{"compound": "orthorhombic neodymium manganite", "method": "r²SCAN+U", "average net Bader charge per Nd atom [e]": 2.21, "average net Bader charge per Mn atom [e]": 1.79, "average net Bader charge per O atom [e]": -1.34}
{"compound": "intermetallic Sc2Mg2InGa", "space_group": "P-6m2, no. 187", "method": "r2SCAN", "average net Bader charge per Sc atom [e]": 1.30, "average net Bader charge per Mg atom [e]": 1.44, "average net Bader charge per In atom [e]": -2.81, "average net Bader charge per Ga atom [e]": -2.66}
{"compound": "Y2Co2Sn", "space_group": "C2/c", "method": "r2SCAN", "average net Bader charge per Y atom [e]": 1.55, "average net Bader charge per Co atom [e]": -1.05, "average net Bader charge per Sn atom [e]": -0.99}
{"compound": "titanium gallium nitride (Ti4GaN2)", "space_group": "Cmcm, no. 63", "method": "r2SCAN", "average net Bader charge per Ti atom [e]": 1.35, "average net Bader charge per Ga atom [e]": -1.60, "average net Bader charge per N atom [e]": -1.91}
{"compound": "CoEu2O14S2Te2", "space_group": "P-1, no. 2", "method": "r²SCAN+U", "average net Bader charge per Eu atom [e]": 2.17, "average net Bader charge per Co atom [e]": 1.50, "average net Bader charge per Te atom [e]": 2.40, "average net Bader charge per S atom [e]": 4.09, "average net Bader charge per O atom [e]": -1.34}
{"compound": "titanium zinc antimonide (Ti5ZnSb3)", "space_group": "P6_3/mcm, no. 193", "method": "r2SCAN", "average net Bader charge per Ti atom [e]": 1.09, "average net Bader charge per Zn atom [e]": -0.90, "average net Bader charge per Sb atom [e]": -1.51}
{"compound": "intermetallic HfNb4In", "space_group": "Cmmm, no. 65", "method": "r2SCAN", "average net Bader charge per Hf atom [e]": 0.85, "average net Bader charge per Nb atom [e]": -0.05, "average net Bader charge per In atom [e]": -0.66}
{"compound": "Cu6TaO8", "space_group": "F222", "method": "r²SCAN+U", "average net Bader charge per Cu atom [e]": 1.04, "average net Bader charge per Ta atom [e]": 3.05, "average net Bader charge per O atom [e]": -1.16}
{"compound": "potassium calcium magnesium antimonide (K2CaMgSb2)", "space_group": "P-4m2, no. 115", "method": "r²SCAN+rVV10", "average net Bader charge per K atom [e]": 0.76, "average net Bader charge per Ca atom [e]": 1.34, "average net Bader charge per Mg atom [e]": 1.46, "average net Bader charge per Sb atom [e]": -2.16}
{"compound": "scandium niobium silicide (Sc2Nb3Si3)", "space_group": "Amm2, no. 38", "method": "r2SCAN", "average net Bader charge per Sc atom [e]": 1.45, "average net Bader charge per Nb atom [e]": 0.61, "average net Bader charge per Si atom [e]": -1.58}
{"compound": "strontium platinum zinc nitride (Sr2PtZnN)", "space_group": "P2_1/m, no. 11", "method": "r2SCAN", "average net Bader charge per Sr atom [e]": 1.42, "average net Bader charge per Pt atom [e]": -1.46, "average net Bader charge per Zn atom [e]": 0.37, "average net Bader charge per N atom [e]": -1.74}
{"compound": "Na3Sc3HfO8", "space_group": "R-3m", "method": "r2SCAN", "average net Bader charge per Na atom [e]": 0.87, "average net Bader charge per Sc atom [e]": 2.07, "average net Bader charge per Hf atom [e]": 2.60, "average net Bader charge per O atom [e]": -1.43}
{"compound": "C8H8HoNO9", "space_group": "P-1", "method": "r²SCAN+rVV10", "average net Bader charge per N atom [e]": -1.36, "average net Bader charge per H atom [e]": 0.42, "average net Bader charge per Ho atom [e]": 2.32, "average net Bader charge per C atom [e]": 0.89, "average net Bader charge per O atom [e]": -1.27}
{"compound": "CaScB4", "space_group": "P6/mmm", "method": "r2SCAN", "average net Bader charge per Ca atom [e]": 1.31, "average net Bader charge per Sc atom [e]": 1.64, "average net Bader charge per B atom [e]": -0.74}
{"compound": "Cl2GeLaY", "space_group": "P3m1, no. 156", "method": "r²SCAN+rVV10", "average net Bader charge per La atom [e]": 1.70, "average net Bader charge per Y atom [e]": 1.86, "average net Bader charge per Ge atom [e]": -1.97, "average net Bader charge per Cl atom [e]": -0.80}
{"compound": "TlPbUCl6", "space_group": "P-31c", "method": "r²SCAN+U", "average net Bader charge per Tl atom [e]": 0.80, "average net Bader charge per Pb atom [e]": 1.35, "average net Bader charge per U atom [e]": 2.13, "average net Bader charge per Cl atom [e]": -0.71}
{"compound": "lanthanum yttrium platinum silicide (LaYPt2Si2)", "space_group": "P-3m1, no. 164", "method": "r2SCAN", "average net Bader charge per La atom [e]": 1.63, "average net Bader charge per Y atom [e]": 1.86, "average net Bader charge per Pt atom [e]": -1.95, "average net Bader charge per Si atom [e]": 0.20}
{"compound": "thallium plutonium titanium selenide (Tl3Pu2TiSe6)", "space_group": "C2/m, no. 12", "method": "r²SCAN+rVV10", "average net Bader charge per Tl atom [e]": 0.55, "average net Bader charge per Pu atom [e]": 1.69, "average net Bader charge per Ti atom [e]": 1.62, "average net Bader charge per Se atom [e]": -1.11}
{"compound": "europium indium phosphide (Eu3InP3)", "space_group": "Pnma, no. 62", "method": "r²SCAN+rVV10", "average net Bader charge per Eu atom [e]": 1.35, "average net Bader charge per In atom [e]": 0.66, "average net Bader charge per P atom [e]": -1.57}
{"compound": "GeVF4", "space_group": "Pmn21", "method": "r²SCAN+U", "average net Bader charge per Ge atom [e]": 1.56, "average net Bader charge per V atom [e]": 1.64, "average net Bader charge per F atom [e]": -0.80}
{"compound": "intermetallic CoRhIr", "space_group": "P3m1, no. 156", "method": "r2SCAN", "average net Bader charge per Co atom [e]": 0.38, "average net Bader charge per Rh atom [e]": -0.12, "average net Bader charge per Ir atom [e]": -0.26}
{"compound": "intermetallic LaMgAg2Au4", "space_group": "R-3m, no. 166", "method": "r2SCAN", "average net Bader charge per La atom [e]": 1.71, "average net Bader charge per Mg atom [e]": 1.63, "average net Bader charge per Ag atom [e]": 0.03, "average net Bader charge per Au atom [e]": -0.85}
{"compound": "yttrium manganese silicide (Y2MnSi)", "space_group": "Amm2, no. 38", "method": "r2SCAN", "average net Bader charge per Y atom [e]": 1.49, "average net Bader charge per Mn atom [e]": -1.00, "average net Bader charge per Si atom [e]": -1.98}
{"compound": "La6In5Sn", "space_group": "Cmmm", "method": "r2SCAN", "average net Bader charge per La atom [e]": 1.20, "average net Bader charge per In atom [e]": -1.14, "average net Bader charge per Sn atom [e]": -1.49}
{"compound": "barium rhodium silicide (BaRh2Si2)", "space_group": "P2_1/c, no. 14", "method": "r2SCAN", "average net Bader charge per Ba atom [e]": 1.31, "average net Bader charge per Rh atom [e]": -1.18, "average net Bader charge per Si atom [e]": 0.53}
{"compound": "thallium barium plutonium oxide (TlBa2PuO6)", "space_group": "C2/m, no. 12", "method": "r²SCAN+U", "average net Bader charge per Tl atom [e]": 0.78, "average net Bader charge per Ba atom [e]": 1.62, "average net Bader charge per Pu atom [e]": 2.69, "average net Bader charge per O atom [e]": -1.12}
{"compound": "RbTl2CrCl6", "space_group": "P21/c", "method": "r²SCAN+U+rVV10", "average net Bader charge per Rb atom [e]": 0.86, "average net Bader charge per Tl atom [e]": 0.75, "average net Bader charge per Cr atom [e]": 1.68, "average net Bader charge per Cl atom [e]": -0.68}
{"compound": "thorium iridium silicide (ThIr2Si2)", "space_group": "P4/nmm, no. 129", "method": "r2SCAN", "average net Bader charge per Th atom [e]": 1.95, "average net Bader charge per Ir atom [e]": -1.81, "average net Bader charge per Si atom [e]": 0.84}
{"compound": "zirconium platinum germanide (ZrPt7Ge2)", "space_group": "I4/mmm, no. 139", "method": "r2SCAN", "average net Bader charge per Zr atom [e]": 1.99, "average net Bader charge per Pt atom [e]": -0.52, "average net Bader charge per Ge atom [e]": 0.81}
{"compound": "Sc2FeRh9", "space_group": "P4/mmm", "method": "r2SCAN", "average net Bader charge per Sc atom [e]": 1.61, "average net Bader charge per Fe atom [e]": 0.80, "average net Bader charge per Rh atom [e]": -0.45}
{"compound": "intermetallic Y2NbPd9", "space_group": "P4/mmm, no. 123", "method": "r2SCAN", "average net Bader charge per Y atom [e]": 1.72, "average net Bader charge per Nb atom [e]": 1.52, "average net Bader charge per Pd atom [e]": -0.55}
{"compound": "BS2Se3Y6", "space_group": "C2/m, no. 12", "method": "r2SCAN", "average net Bader charge per Y atom [e]": 1.74, "average net Bader charge per B atom [e]": -2.56, "average net Bader charge per Se atom [e]": -1.52, "average net Bader charge per S atom [e]": -1.66}